Computed values

compound & space group & system & functional & remark & result \\
\hline
SnGe₂SiO₈ & Pmmm & - & LDA & - & calculated band gap 1.8 eV \\
LaNbSe6 & - & sheet & WC & - & density of states within about 0.2 eV of the Fermi level 0.307 states/eV per atom \\
Ge₃SO₆ & Cmcm & - & rev-vdW-DF2 & - & density 3.870 g/cm³; mean distance to the nearest neighbour 1.767 Å; lattice constant a 9.773 Å; lattice constant b 11.06 Å; lattice constant c 5.494 Å; mean distance from the Ge site to its first shell of neighbours 2.105 Å \\
Sn₂Si₄CGe₅ & P1 & - & r²SCAN & - & longest distance from Sn to its first shell of neighbours 2.570 Å \\
HfSnS2Se2 & P3m1 & -1.5% uniaxial strain along [11-20] & r2SCAN+D3(BJ) & - & lattice constant a 3.711 Å; lattice constant c 12.29 Å; density 5.937 g/cm³; mean distance to the nearest neighbour 2.593 Å; shortest distance from Hf to its first shell of neighbours 2.540 Å; longest distance from Hf to its first shell of neighbours 2.677 Å \\
Ga₂AlAs₃ & Cm & ordered Cm structure with 50% unlike-atom pairs & GFN1-xTB (tight binding) & - & bulk modulus 59 GPa \\
CaFCl & P4/nmm & -1.5% biaxial strain parallel to (001) & LDA & - & calculated band gap 5.3 eV \\
BaSiCS & - & isolated sheet & r²SCAN & doubtful & ionization energy 5.2 eV \\
MnFe₄Pd₂Ni₃ & P4mm & uniaxially strained by +1.5% along [100] & PBE & - & density of states within about 0.2 eV of the Fermi level 0.812 states/eV per atom; spin polarisation near the Fermi level -58.07 %; largest spin moment on one atom 3.541 μB; energy relative to the unstrained cell 1.706 meV/atom; uniaxial stress, positive in tension 2.809 GPa \\
Pd₂TeSe₃ & P2₁ & - & PBE & - & density of states within about 0.4 eV of the Fermi level 0.568 states/eV per atom \\
In₄Al₂As₅Sb & Cm & - & revTPSS & doubtful: it includes the strain energy of another functional's geometry & formation energy -0.2 eV/atom \\
VCoAg & Imm2 & - & PBE & doubtful & longest distance from Co to its first shell of neighbours 2.381 Å \\